Simulation summary

a-Si₃N₄ slab terminated by NH₂ (4.3 nm⁻²) and NH (4.3 nm⁻²), inhibitor layer of butanethiol (bound by BuSH + NH2* → C4H9S* + NH3), in-plane cell area 1.16 nm²; rev-vdW-DF2//r2SCAN+rVV10 (remark: r2SCAN+rVV10 missed its lab check on layers' densities and losses; one patch of a glass that a learned potential made; the slab has a lower form; this layer may not form); saturation density of molecules, until sites are exhausted or further molecules bind over 0.5 eV more weakly than the first: 3.4 molecules per nm²
Al7 Ga1 N8 [Cm], Mo-on-Al substitution, atomically ordered alloy, substitution at the 4b Wyckoff site, 4 neighbouring N atoms, average site–N distance 1.89 Å; r2SCAN (remark: the spin is unsure); Mo local moment for q = -2 (PAW sphere): 3.23 μ_B